BLYP gives SnHfO₄ (space group #109) (at 15 GPa) a conduction-band effective mass of 0.35 m0.
PBE+D3(BJ) gives ScSbSe₂Te (space group #160) (uniaxial strain ∥ [11̄00]: +2.25%, transverse dimensions constant) (remark: doubtful) a conduction-band effective mass of 0.48 m0.
r²SCAN predicts that YSr₂SbO₆ (space group #225) has a conduction-band effective mass of 0.38 m0.
PBEsol gives SnSi₂O₆ (space group #21) a conduction-band effective mass of 0.62 m0.